Computed values

With r2SCAN, we obtain for the WIr3/AlGaN2(0001) interface an interface energy of 1.77 J/m².